Calculated properties

* Sr2Ag5Al3 (space group No. 21), Li atom occupying an Ag lattice site (site 4 of 4), 1 of 15 replaced: HSE03 N(E) within ~0.4 eV of E_F 0.305 states/eV per atom
* MnFe4Pt4Ni (space group No. 99), Au atom occupying a Pt lattice site (site 3 of 4), Au doping level: 25%: DFT (PBEsol) (remark: not the ground state) N(E) within ~0.4 eV of E_F 0.851 states/eV per atom, spin polarisation of the electronic states near the Fermi level -38.24 %, net spin magnetisation per cell 16.47 μ_B, highest spin magnetic moment among all atomic sites 3.398 μ_B